Computed values

formula; space group; method; remark; result
IrO₂(100)/CaI₂(0001); -; r²SCAN+rVV10 with HSE06 band edges; this method failed a lab check: a barrier's change between two metals on one substrate; "electron Schottky barrier 3.26 eV; hole Schottky barrier 1.02 eV"
Rh(111)/ZnWO₄(010); -; r²SCAN+rVV10 with HSE06 band edges; -; electron Schottky barrier 0.829 eV
a-HfO₂ with an OsTi overlayer; -; r2SCAN; a learned potential made the glass; "work function of the separated electrode 3.48 eV; W_sep (unrelaxed) 3.42 J m⁻²"
La₂BiO₂(101) grown on hexagonal CdSe(101̄0); -; r²SCAN+rVV10; this method failed a lab check: work of separation; work of separation (WoS) 0.842 J m⁻²
Pm-3m LaAlO3(110) on Pm-3m CsPbF3(110); -; r²SCAN+rVV10 with HSE06 band edges; -; "band offset VBM(LaAlO₃) − VBM(CsPbF₃) -1.31 eV; band offset CBM(LaAlO₃) − CBM(CsPbF₃) 0.793 eV"
P213 RhSi(110) on P42/mnm SnO2(100); -; r²SCAN+rVV10; -; "minimum distance across the interface d_min 1.65 Å; interface dipole (ID) -0.971 eV"
cubic CdS(110) grown on AlInAs₂(100) [zincblende (110)]; -; r²SCAN+rVV10 with HSE06 band edges; -; "band offset VBM(CdS) − VBM(AlInAs₂) -1.37 eV; band offset CBM(CdS) − CBM(AlInAs₂) -0.654 eV"
Fm-3m RbBr(100) on Ama2 Sr2SnS4(010); -; r²SCAN+rVV10 with HSE06 band edges; -; "band offset VBM(RbBr) − VBM(Sr₂SnS₄) -1.11 eV; band offset CBM(RbBr) − CBM(Sr₂SnS₄) 0.664 eV"
ZnO(101̄0) grown on 6H SiC(101̄0), lattice match 3; -; r²SCAN+rVV10; -; "minimum distance across the interface d_min 1.68 Å; interface dipole (ID) -0.731 eV"
hafnium titanium mercury boride Hf₂TiHg₃B₄; P3̄m1; a learned potential, on a structure that the potential relaxed and DFT didn't; -; "MLIP-relaxed volume (no DFT relaxation) 13.76 Å3/atom; MLIP formation energy (MLIP-relaxed structure, no DFT relaxation) -0.668 eV/atom; energy relative to competing phases from a machine-learning potential, on a geometry optimized with the potential but not with DFT 25 meV per atom"
Mg(0001)/phosphorene monolayer contact; -; r²SCAN+rVV10 with HSE06 band edges; this method failed a lab check: a barrier's change between two contacts, against spectra; "electron Schottky barrier 0.316 eV; hole Schottky barrier 1.20 eV"
graphite/ZrSe₂ monolayer contact; -; r²SCAN+rVV10 with HSE06 band edges; this method failed a lab check: a barrier's change between two contacts, against spectra; "electron Schottky barrier 0.224 eV; hole Schottky barrier 0.818 eV"